Relaxed structures from a DFT study of Ga on Al's site at the perfect basal screw dislocation in AlN (P63mc)

They can include metastable forms and reference structures, such as a clean host or a free molecule. Learned potentials proposed many of the starting structures, and made any amorphous part.

The defect in the dipole's cell (Al287GaN288), relaxed in r2SCAN:
576
Lattice="16.2484 -14.9327 1.5532 16.1962 14.9327 -1.5536 0 0 12.4276" pbc="T T T"
N 22.727 7.172 -0.654
Al 10.132 7.762 -0.599
Al 20.933 7.768 -0.479
N 20.938 9.666 -0.457
Al 11.935 10.238 -0.451
N 20.93 4.706 -0.373
Al 11.943 5.281 -0.386
N 11.929 7.177 -0.438
N 17.327 7.18 -0.367
Al 15.533 7.766 -0.36
N 15.535 9.661 -0.362
Al 17.329 10.253 -0.357
N 15.538 4.689 -0.28
Al 17.329 5.285 -0.291
N 17.326 12.149 -0.288
Al 15.533 12.737 -0.264
N 11.927 2.19 -0.162
Al 20.903 2.807 -0.225
N 17.316 2.198 -0.117
Al 15.528 2.791 -0.13
N 15.557 -0.296 0.121
Al 17.342 0.301 0.096
N 20.943 -0.302 0.183
Al 11.958 0.288 0.16
N 3.775 2.2 0.182
Al 29.068 2.791 0.183
N 17.351 -2.783 0.291
Al 15.559 -2.194 0.267
Al 22.705 0.326 0.25
N 11.963 -2.798 0.359
Al 20.955 -2.199 0.384
N 10.2 -0.309 0.353
N 25.379 2.157 0.374
Al 10.177 -2.195 0.504
Al 7.442 2.789 0.518
N 10.163 -5.27 0.625
Al 22.758 -4.674 0.624
N 22.745 -2.775 0.594
N 7.439 4.685 0.581
Al 25.442 5.284 0.616
N 26.385 -5.274 0.93
Al 6.534 -4.672 0.932
N 9.214 7.171 0.939
Al 23.641 7.767 0.875
N 6.523 -2.773 0.961
Al 23.653 2.792 1.044
N 23.658 4.689 0.977
Al 9.225 5.272 0.952
Al 26.401 -2.201 1.052
N 20.023 7.186 1.093
Al 12.837 7.763 1.123
N 12.841 9.654 1.11
Al 20.026 10.252 1.114
N 28.187 -2.804 1.197
Al 4.732 -2.2 1.172
N 26.428 -0.319 1.203
N 9.178 2.186 1.236
N 12.847 4.687 1.195
Al 20.022 5.292 1.182
N 14.632 7.175 1.194
Al 18.228 7.77 1.178
N 18.231 9.665 1.188
Al 14.633 10.248 1.192
Al 6.481 0.324 1.304
N 18.231 4.696 1.269
Al 14.639 5.28 1.258
N 14.634 12.143 1.272
Al 18.227 12.738 1.273
N 4.72 -0.302 1.373
N 31.782 -0.298 1.435
Al 28.183 0.285 1.394
N 14.626 2.195 1.441
N 19.997 2.201 1.373
Al 12.838 2.792 1.378
Al 18.216 2.797 1.412
Al 1.121 0.3 1.46
N 14.658 -12.739 1.671
Al 18.242 -12.136 1.697
N 12.873 -0.303 1.73
N 18.249 -0.295 1.675
Al 14.652 0.295 1.656
Al 20.031 0.31 1.687
N 28.149 2.189 1.717
N 18.257 -10.237 1.84
N 14.66 -2.788 1.837
Al 18.253 -2.194 1.836
Al 4.683 2.806 1.778
N 12.874 -10.246 1.914
Al 14.666 -9.652 1.852
Al 20.048 -9.641 1.927
N 14.658 -7.756 1.916
Al 18.254 -7.162 1.931
N 18.257 -5.267 1.921
Al 14.66 -4.682 1.917
N 20.044 -2.784 1.937
Al 12.867 -2.198 1.884
Al 9.222 0.273 1.899
N 6.437 2.176 1.938
Al 26.373 2.796 1.898
N 20.049 -7.748 2.017
Al 12.864 -7.165 1.989
N 12.867 -5.273 2.001
Al 20.053 -4.681 1.995
N 23.725 -0.296 1.951
N 9.238 -2.779 2.103
N 26.377 4.684 2.115
Al 6.505 5.27 2.123
N 9.239 -7.752 2.175
Al 23.669 -7.17 2.235
N 23.676 -5.268 2.202
Al 9.248 -4.679 2.195
Al 23.678 -2.191 2.16
N 7.453 -5.264 2.461
Al 25.47 -4.682 2.468
Al 7.455 -2.189 2.503
Al 22.726 5.273 2.542
N 22.726 7.173 2.454
Al 10.132 7.761 2.508
N 25.46 -2.783 2.559
N 10.156 4.683 2.553
Al 20.932 7.768 2.629
N 3.822 -2.784 2.725
N 7.502 -0.294 2.711
N 22.658 2.177 2.728
N 20.93 4.705 2.736
Al 11.943 5.281 2.721
N 11.929 7.176 2.669
N 17.327 7.18 2.74
Al 15.533 7.767 2.747
N 15.535 9.661 2.745
N 20.938 9.666 2.65
Al 11.934 10.24 2.655
Al 17.329 10.253 2.75
Al 29.09 -2.201 2.778
Al 25.446 0.274 2.757
Al 10.152 2.796 2.778
N 15.538 4.689 2.827
Al 17.329 5.285 2.815
N 17.326 12.149 2.818
Al 15.533 12.738 2.842
N 29.098 -0.304 2.933
N 11.927 2.19 2.945
Al 20.904 2.807 2.886
N 2.027 -0.296 2.987
Al 3.808 0.309 2.975
Al 30.875 0.294 3.006
N 17.317 2.198 2.989
Al 15.528 2.791 2.977
N 17.345 -12.735 3.227
Al 15.558 -12.142 3.24
N 15.558 -0.296 3.228
Al 17.343 0.3 3.203
N 20.943 -0.302 3.29
Al 11.958 0.288 3.267
N 3.775 2.2 3.289
Al 29.062 2.791 3.285
N 15.565 -10.244 3.389
Al 17.356 -9.647 3.401
N 17.351 -2.783 3.397
Al 15.559 -2.194 3.374
Al 22.705 0.323 3.359
N 25.4 2.186 3.436
N 20.957 -10.228 3.481
Al 11.968 -9.65 3.496
N 11.954 -7.754 3.548
N 17.354 -7.752 3.476
Al 15.559 -7.165 3.47
N 15.561 -5.27 3.471
Al 17.355 -4.679 3.466
N 11.963 -2.797 3.466
Al 20.954 -2.2 3.49
N 10.2 -0.309 3.46
Al 20.959 -7.166 3.587
N 20.964 -5.268 3.566
Al 11.961 -4.689 3.562
Al 10.176 -2.194 3.611
Al 7.442 2.789 3.625
Al 10.158 -7.166 3.711
N 10.164 -5.269 3.733
Al 22.757 -4.674 3.73
N 22.745 -2.776 3.701
N 7.439 4.685 3.688
Al 25.447 5.273 3.715
N 22.753 -7.763 3.763
N 26.386 -5.274 4.037
Al 6.535 -4.673 4.04
N 9.214 7.171 4.046
Al 23.643 7.765 3.982
N 6.523 -2.774 4.068
Al 23.665 2.788 4.15
N 23.661 4.686 4.084
Al 9.225 5.272 4.059
Al 26.399 -2.196 4.157
N 20.022 7.185 4.2
Al 12.837 7.764 4.229
N 12.84 9.656 4.216
Al 20.026 10.252 4.221
N 28.185 -2.8 4.303
Al 4.732 -2.2 4.279
N 26.422 -0.311 4.305
N 9.178 2.186 4.343
N 12.847 4.687 4.302
Al 20.022 5.292 4.289
N 14.632 7.176 4.301
Al 18.228 7.77 4.285
N 18.231 9.665 4.295
Al 14.633 10.248 4.299
Al 6.481 0.324 4.411
N 18.23 4.696 4.376
Al 14.639 5.28 4.365
N 14.634 12.143 4.379
Al 18.227 12.738 4.38
N 4.72 -0.302 4.48
N 31.781 -0.297 4.541
Al 28.181 0.287 4.501
N 14.626 2.195 4.547
N 19.996 2.2 4.481
Al 12.838 2.792 4.484
Al 18.215 2.797 4.519
Al 1.121 0.3 4.566
N 14.654 -12.738 4.775
Al 18.243 -12.135 4.804
N 12.874 -0.302 4.837
N 18.248 -0.295 4.782
Al 14.652 0.295 4.763
Al 20.03 0.309 4.794
N 28.151 2.19 4.824
N 18.257 -10.237 4.947
N 14.66 -2.788 4.943
Al 18.253 -2.194 4.943
Al 4.683 2.807 4.885
N 12.874 -10.246 5.022
Al 14.665 -9.652 4.958
Al 20.048 -9.641 5.034
N 14.658 -7.756 5.022
Al 18.254 -7.162 5.038
N 18.257 -5.267 5.028
Al 14.66 -4.683 5.024
N 20.044 -2.785 5.044
Al 12.867 -2.198 4.991
Al 9.222 0.273 5.006
N 6.437 2.176 5.045
Al 26.375 2.797 4.993
N 20.049 -7.748 5.124
Al 12.863 -7.168 5.094
N 12.867 -5.275 5.107
Al 20.053 -4.681 5.102
N 23.723 -0.296 5.058
N 9.238 -2.778 5.21
N 26.379 4.684 5.22
Al 6.505 5.271 5.23
N 9.24 -7.76 5.279
Al 23.669 -7.17 5.342
N 23.676 -5.268 5.308
Al 9.248 -4.678 5.302
Al 23.677 -2.191 5.266
N 7.454 -5.265 5.568
Al 25.47 -4.681 5.574
Al 7.455 -2.189 5.61
Al 22.727 5.271 5.648
N 22.727 7.171 5.561
Al 10.132 7.762 5.615
N 25.46 -2.781 5.665
N 10.156 4.683 5.66
Al 20.933 7.767 5.736
N 3.822 -2.784 5.832
N 7.502 -0.294 5.818
N 22.658 2.176 5.834
N 20.93 4.705 5.843
Al 11.943 5.282 5.828
N 11.928 7.177 5.775
N 17.327 7.18 5.847
N 20.938 9.665 5.757
Al 11.934 10.24 5.762
Al 29.089 -2.2 5.884
Al 25.445 0.272 5.864
Al 10.152 2.797 5.885
N 15.538 4.689 5.934
Al 17.328 5.285 5.922
Al 15.532 7.767 5.853
N 15.535 9.661 5.851
Al 17.328 10.253 5.857
N 17.326 12.149 5.925
Al 15.533 12.737 5.949
N 29.096 -0.304 6.038
Al 20.904 2.806 5.992
N 2.027 -0.296 6.094
Al 3.808 0.309 6.082
Al 30.874 0.294 6.112
N 11.927 2.19 6.052
N 17.315 2.198 6.096
Al 15.527 2.791 6.083
N 17.344 -12.735 6.333
Al 15.556 -12.142 6.346
N 15.557 -0.296 6.335
Al 17.342 0.3 6.31
N 20.941 -0.303 6.397
Al 11.958 0.289 6.374
N 3.775 2.2 6.396
Al 29.062 2.791 6.39
N 15.564 -10.244 6.496
Al 17.356 -9.647 6.508
N 17.351 -2.783 6.504
Al 15.558 -2.194 6.48
Al 22.703 0.322 6.466
N 25.399 2.185 6.527
N 20.957 -10.228 6.588
Al 11.969 -9.65 6.603
N 17.353 -7.752 6.583
Al 15.559 -7.165 6.576
N 15.561 -5.271 6.578
Al 17.355 -4.679 6.573
N 11.963 -2.798 6.573
Al 20.954 -2.201 6.597
N 10.2 -0.309 6.567
N 11.955 -7.755 6.655
Al 20.959 -7.166 6.694
N 20.964 -5.268 6.673
Al 11.96 -4.69 6.668
Al 10.177 -2.194 6.718
Al 7.442 2.789 6.731
Al 10.158 -7.169 6.816
N 10.163 -5.271 6.839
Al 22.757 -4.675 6.837
N 22.744 -2.777 6.807
N 7.439 4.685 6.795
Al 25.447 5.273 6.82
N 22.753 -7.762 6.87
N 26.385 -5.272 7.144
Al 6.535 -4.673 7.146
Al 23.643 7.764 7.089
N 6.523 -2.774 7.175
N 23.662 4.684 7.19
Al 9.225 5.272 7.166
N 9.214 7.171 7.153
Al 26.399 -2.197 7.263
Al 23.665 2.786 7.256
N 20.022 7.185 7.306
Al 12.837 7.764 7.336
N 12.84 9.656 7.323
Al 20.026 10.252 7.328
N 28.185 -2.801 7.409
Al 4.732 -2.2 7.386
N 26.421 -0.312 7.411
N 9.178 2.186 7.45
N 12.847 4.687 7.409
Al 20.021 5.292 7.395
N 14.632 7.176 7.408
Al 18.227 7.77 7.392
N 18.231 9.665 7.401
Al 14.634 10.248 7.406
Al 6.481 0.324 7.518
N 18.229 4.696 7.483
Al 14.638 5.28 7.472
N 14.635 12.142 7.486
Al 18.227 12.738 7.487
N 4.72 -0.302 7.586
N 31.781 -0.297 7.647
Al 28.18 0.286 7.607
N 19.992 2.2 7.585
Al 12.838 2.792 7.591
Al 18.213 2.798 7.625
Al 1.121 0.3 7.673
N 14.626 2.195 7.654
N 14.653 -12.738 7.882
Al 18.243 -12.135 7.91
N 12.873 -0.302 7.943
N 18.247 -0.296 7.889
Al 14.652 0.295 7.87
Al 20.029 0.309 7.901
N 28.149 2.189 7.93
Al 18.253 -2.194 8.05
Al 4.683 2.807 7.992
N 12.873 -10.246 8.13
N 18.257 -10.237 8.053
Al 14.665 -9.652 8.065
Al 20.048 -9.641 8.141
N 14.658 -7.756 8.129
Al 18.254 -7.162 8.145
N 18.257 -5.267 8.135
Al 14.66 -4.683 8.131
N 14.66 -2.788 8.05
Al 12.867 -2.198 8.098
Al 9.222 0.273 8.113
Al 26.373 2.794 8.087
N 20.049 -7.748 8.231
Al 12.863 -7.167 8.201
N 12.867 -5.275 8.214
Al 20.053 -4.681 8.209
N 20.044 -2.785 8.151
N 23.72 -0.299 8.163
N 6.436 2.176 8.151
N 9.238 -2.778 8.316
N 26.377 4.681 8.328
Al 6.505 5.271 8.337
N 9.241 -7.76 8.385
Al 23.669 -7.17 8.449
N 23.676 -5.267 8.416
Al 9.248 -4.678 8.408
Al 23.675 -2.193 8.372
N 7.454 -5.266 8.675
Al 25.471 -4.68 8.682
Al 7.455 -2.189 8.716
N 22.726 7.171 8.667
Al 10.132 7.762 8.722
N 25.46 -2.779 8.773
N 10.156 4.683 8.767
Al 22.726 5.271 8.752
Al 20.932 7.767 8.842
N 3.822 -2.784 8.939
N 7.502 -0.294 8.925
N 22.645 2.173 8.934
N 20.928 4.705 8.949
Al 11.943 5.282 8.935
N 11.929 7.177 8.882
N 20.938 9.665 8.864
Al 11.934 10.241 8.869
Al 29.09 -2.202 8.99
Al 25.441 0.261 8.97
Al 10.152 2.796 8.992
N 15.537 4.689 9.041
Al 17.328 5.285 9.029
N 17.327 7.18 8.954
Al 15.532 7.767 8.96
N 15.535 9.661 8.958
Al 17.329 10.253 8.964
N 17.326 12.149 9.032
N 29.098 -0.307 9.143
Al 20.897 2.807 9.097
Al 15.533 12.737 9.056
N 2.026 -0.296 9.2
Al 3.808 0.309 9.188
Al 30.876 0.293 9.218
N 11.927 2.19 9.159
N 17.315 2.198 9.203
Al 15.527 2.791 9.191
N 17.345 -12.735 9.439
N 15.557 -0.296 9.441
Al 17.342 0.3 9.417
Al 15.558 -12.142 9.451
N 20.94 -0.304 9.504
Al 11.958 0.288 9.481
N 3.775 2.2 9.503
Al 29.069 2.793 9.491
N 15.564 -10.244 9.603
Al 17.356 -9.647 9.615
N 17.351 -2.783 9.611
Al 15.558 -2.194 9.587
Al 22.701 0.322 9.57
N 25.361 2.17 9.591
N 20.957 -10.228 9.695
Al 11.968 -9.65 9.71
N 17.353 -7.752 9.69
Al 15.559 -7.165 9.683
N 15.561 -5.27 9.685
Al 17.355 -4.679 9.68
N 11.963 -2.797 9.679
Al 20.953 -2.201 9.704
N 10.2 -0.309 9.674
N 11.954 -7.754 9.762
Al 20.959 -7.166 9.801
N 20.964 -5.268 9.78
Al 11.961 -4.689 9.774
Al 10.176 -2.194 9.825
Al 7.442 2.789 9.838
Al 10.158 -7.166 9.921
N 10.164 -5.269 9.945
Al 22.757 -4.674 9.945
N 22.744 -2.776 9.915
N 7.439 4.685 9.901
Al 25.443 5.283 9.922
N 22.753 -7.762 9.977
Al 23.641 7.767 10.195
N 26.385 -5.273 10.251
Al 6.535 -4.672 10.253
N 6.523 -2.773 10.282
Al 23.654 2.789 10.348
N 23.662 4.683 10.294
Al 9.225 5.272 10.273
N 9.214 7.171 10.26
Al 26.399 -2.194 10.372
N 20.022 7.186 10.413
Al 12.837 7.763 10.443
N 12.841 9.655 10.429
Al 20.026 10.252 10.435
N 28.185 -2.799 10.517
Al 4.732 -2.2 10.493
N 26.422 -0.306 10.522
N 12.847 4.687 10.516
Al 20.021 5.293 10.502
N 14.632 7.176 10.515
Al 18.227 7.77 10.499
N 18.231 9.665 10.509
Al 14.634 10.247 10.513
Al 6.481 0.324 10.625
N 9.178 2.187 10.557
N 18.23 4.696 10.59
Al 14.639 5.28 10.579
N 14.636 12.141 10.593
Al 18.227 12.738 10.594
N 4.72 -0.302 10.693
Al 28.187 0.274 10.715
N 19.993 2.2 10.694
Al 12.838 2.792 10.698
Al 18.213 2.798 10.733
N 31.781 -0.297 10.755
Al 1.121 0.3 10.78
N 14.626 2.195 10.762
N 14.657 -12.739 10.986
Al 18.242 -12.135 11.017
N 18.247 -0.296 10.996
Al 14.652 0.295 10.977
Al 20.029 0.309 11.008
N 28.194 2.17 11.036
N 12.873 -0.303 11.05
Al 4.682 2.806 11.099
N 12.872 -10.245 11.236
N 18.257 -10.237 11.16
Al 14.665 -9.652 11.172
Al 20.048 -9.641 11.248
N 14.658 -7.756 11.236
N 18.257 -5.267 11.242
Al 14.66 -4.682 11.238
N 14.66 -2.787 11.157
Al 12.867 -2.198 11.205
Al 18.253 -2.194 11.157
Al 9.222 0.273 11.22
Ga 26.373 2.795 11.201
N 20.049 -7.748 11.337
Al 12.864 -7.164 11.307
Al 18.254 -7.162 11.252
N 12.867 -5.273 11.32
Al 20.053 -4.681 11.316
N 20.044 -2.785 11.258
N 23.725 -0.295 11.272
N 6.436 2.176 11.258
N 9.238 -2.778 11.423
N 26.375 4.734 11.44
Al 6.505 5.27 11.444
N 9.239 -7.752 11.489
N 23.676 -5.267 11.523
Al 9.248 -4.679 11.515
Al 23.677 -2.19 11.48
Al 23.669 -7.17 11.556
N 7.453 -5.264 11.782
Al 25.47 -4.681 11.788
Al 7.455 -2.189 11.823
N 25.46 -2.781 11.88
N 10.156 4.683 11.874
Al 22.727 5.271 11.859
N 3.822 -2.784 12.046
N 7.502 -0.294 12.032
N 22.657 2.18 12.042
Al 29.091 -2.205 12.101
Al 25.446 0.269 12.091
Al 10.152 2.796 12.099
N 2.026 -0.296 12.308
N 29.1 -0.311 12.255
Al 3.808 0.309 12.295
Al 30.876 0.292 12.328
N 17.344 -12.735 12.547
Al 15.556 -12.142 12.56
N 15.564 -10.244 12.709
Al 17.356 -9.648 12.721
N 20.957 -10.228 12.801
Al 11.975 -9.64 12.818
N 17.353 -7.752 12.797
Al 15.559 -7.165 12.79
N 15.561 -5.27 12.792
Al 17.355 -4.679 12.787
N 11.958 -7.747 12.869
Al 20.959 -7.166 12.908
N 20.964 -5.268 12.887
Al 11.96 -4.69 12.882
Al 10.157 -7.168 13.03
N 22.753 -7.762 13.084
